r2SCAN (VASP, on a learned potential's structure, mesh: 2) gives Si hopping along Si²⁺-O-Si³⁺ at a Si(110)/SiO2 interface, model D (across 12: Si-O-Si 134°) at -0.1% strain a migration barrier height ΔEm of 1.11 eV. PET-MAD (a learned potential) predicts that the Si²⁺–O–Si³⁺ migration path of fluorine across bridge 11 (Si–O–Si = 135°) at the model C Si(110)–SiO2 interface (-1 charge state) has a migration barrier height ΔEm of 1.88 eV. HSE06 gives Si(110)/SiO2 interface model A with S hopping via Si³⁺-O-Si³⁺ (site 29, θ(Si-O-Si) = 150°) a migration barrier height ΔEm of 0.56 eV. HSE06 (CP2K, on relaxed structures, mesh: 1) gives Na hopping along O-Si⁴⁺-O in amorphous SiO2, model A (around 40: Si-O-Si 128° and 128°) a migration barrier height ΔEm of 0.76 eV. PET-MAD (a learned potential) gives B migration along Si²⁺–O–Si²⁺ at the Si(001)/SiO2 interface in the +1 charge state (model B, across site 18, Si–O–Si angle 147°) a migration barrier height ΔEm of 1.62 eV. r2SCAN (CP2K, relaxed, mesh: 3, mesh basis: TZV2P) predicts that H hopping along Si⁰-Si³⁺-O at a Si(001)/SiO2 interface, model B (entry 54: Si-Si 2.34 Å, Si-O-Si 153°) has a migration barrier height ΔEm of 1.22 eV. HSE06 (VASP, on relaxed structures, fock grid: Normal, force limit: 0.015, mesh: 3) gives arsenic diffusion along the Si³⁺–O–Si⁴⁺ bridge (no. 4, bond angle 129°) in SiO2/Si(110) interface model A a migration barrier height ΔEm of 0.56 eV. PET-MAD (a learned potential) predicts that the Sb diffusion step along Si⁰–Si²⁺–O for entry 66 of Si(110)–SiO2 interface model A (Si–Si separation of 2.34 Å, Si–O–Si angle of 151 degrees) has a migration barrier height ΔEm of 1.06 eV.